DFT results

1. wurtzite ZnO, nearest-neighbor Cu(Zn)–Na(Zn) pair, charge -1, spin 1/2, about Cs symmetry, nucleus: Cu with 4 O at 1.86 to 2.00 Å, part of the defect and with the most spin: HSE06 (remark: transition-metal guests' couplings missed their lab check; the orbital term is left out, and may be large) dipolar ⁶³Cu hyperfine coupling A_dip (A∥ = A_iso + 2A_dip) 251 MHz